Calculated properties

Crystal	Space group	System	Theory	Remark	Result	experiment
tetragonal Co6TaTi	P4/mmm, No. 123	[110], [001] shear strain component = +1.12%	r2SCAN meta-GGA	-	density of states N(E) averaged over approximately E_F ± 0.2 eV 0.798 states/eV per atom; E(ε) − E(0) 0.818 meV/atom; shearing stress 2.048 GPa	-
AlSb	P63/mmc	-	GGA-PBEsol	-	formation enthalpy 0.01 eV per atom	AlSb (zincblende, F-43m): formation enthalpy -50.4 kJ/mol (298.15 K)
AgZn	Pm-3m	on the lattice of AgCd	GGA-PBE	-	density of states N(E) averaged over approximately E_F ± 0.2 eV 0.285 states/eV per atom; average electron speed at the Fermi level 13.53 10⁵ m/s	-
AlBN2	Pm	+2.4% biaxial strain in the (001) plane	rev-vdW-DF2	-	longest B–neighbour distance in the first coordination sphere 1.376 angstrom; ε_⊥ (normal to the (001) plane) -1.382 %	-
rhombohedral NiPdPtFe	R3m, No. 160	under biaxial strain of -1% in the (10-10) plane	EAM (force field)	-	volume 13.0 Å^3/atom	-
La2SO6	C2/c	-	CHGNet 0.3.0 (machine-learned potential)	-	volume 13.9 Å^3/atom	-
tetragonal PFeO3	P4mm, No. 99	5 GPa	r²SCAN+rVV10	-	highest spin moment of any atom 3.906 μ_B	-
cubic SnTi2SrO6	Fm-3m, No. 225	-	GGA-PBE	doubtful	hole effective mass (harmonic mean over directions) 0.930 m_0	-
rhombohedral ordered Ge1.5Si1.5N4	R3, No. 146	-	GGA-PBEsol	-	average electron effective mass 0.35 m_0	-
Fe3CoNi8	Pmmm	-2.25% biaxial strain in the (100) plane	GGA-PBEsol	-	net magnetic moment μ 1.21 μB per atom	-
BaLu2Co2O7	C2/m	-	PBE+U	-	highest spin moment of any atom 2.120 μ_B	-
orthorhombic MoW2O9	Cmmm, No. 65	under biaxial strain of -2% in the (001) plane	HSE06@PBE	-	calculated bandgap energy 1.87 eV	-